Computed values

We ran MACE-MPA-0 (machine-learned potential) on Pd3Si3TaTi2 in Amm2 (strained +4.5% in shear between [010] and [100]) and found that its E_strained − E_unstrained is 11.01 meV per atom and its shearing stress is 5.250 GPa. When GeLu2MnTe5 in P3m1 is calculated with DFT-PBEsol (remark: doubtful: the gap is so narrow that the bands may be inverted), the direction-averaged hole mass mh (harmonic mean) is 0.423 m0. We ran PW91 on In3GaPAs3 in R3m (+1.5% uniaxial strain along [11-20]) and found that its atomic volume is 27.9 Å3/atom. When CsCoHfF7 in Cmcm is calculated with PBE+U, the ΔEf is -3.43 eV atom⁻¹. When Au3NiPb2 in Pmna is calculated with DFT-PBE, the atomic volume is 20.6 Å3/atom. We ran optB88-vdW on Ba2O6SnZr in Fm-3m (remark: doubtful) and found that its direction-averaged hole mass mh (harmonic mean) is 1.273 m0. We ran RPBE on ordered PbZr0.5Ti0.5O3 in Pmm2 (remark: doubtful: it includes the strain energy of another functional's geometry) and found that its ΔEf is -2.20 eV atom⁻¹. When CsSbSe2 in P2/c is calculated with PET-MAD-S 1.6 (machine-learned potential), the bulk modulus B0 is 12 GPa. When ordered Zr0.5Ti0.5Si2 in F222 (strained +1.12% in shear between [010] and [100]) is calculated with DFT (r2SCAN), the near-Fermi-level density of states (DOS, window half-width ≈ 0.2 eV) is 0.338 states/eV per atom. When P2Zn3 in Ia-3 is calculated with DFT-PBEsol (remark: doubtful: the gap is so narrow that the bands may be inverted), the direction-averaged hole mass mh (harmonic mean) is 0.203 m0. We ran DFT (r2SCAN) on tetragonal C2La (remark: without LO-TO splitting) and found that its top zone-centre optical mode is 1687 cm^-1. We ran DFT-PBEsol on MoPb2 in P6222 and found that its atomic volume is 21.5 Å3/atom.